crystal & system & functional & remark & log10 of the net rate per site in s⁻¹ at 150 °C, ignoring competing reactions & log10 of the net rate per site in s⁻¹ at 250 °C, ignoring competing reactions & log10 of the net rate per site in s⁻¹ at 350 °C, ignoring competing reactions \\
\hline
amorphous Al$_{2}$O$_{3}$ surface with an OH density of 7.2 nm⁻² & reaction Mo(cht)(CO)3 → Mo(cht)(CO)2* + CO (Mo(cht)(CO)3 = tricarbonyl(cycloheptatriene)molybdenum) at a full inhibitor layer of bis(dimethylamino)dimethylsilane (bound by SiMe2(NMe2)2 + H* → SiC4H12N* + C2H7N; 1.8 per nm²), less one molecule per cell,, 10 Pa gas pressure, 1.11 nm² cell & transition-state theory on ωB97M-V//r2SCAN+rVV10 & not checked against measurements; one patch of a glass that a learned potential made; the slab has a lower form; with estimated vibrations & -7.4 & -6.4 & -5.7 \\